Computed values

BaVO3 (R-3m) by r2SCAN meta-GGA => density of states within about 0.4 eV of the Fermi energy 0.353 states/eV per atom, spin polarization near E_F 93.21 %, largest local magnetic moment (spin contribution) 0.940 Bohr magnetons